Computed values

crystal & space group & functional & calculated band gap [eV] \\
\hline
(H3O)2KV3(HF)6F18 & R-3 & DD-r2SCANH & 9.48 \\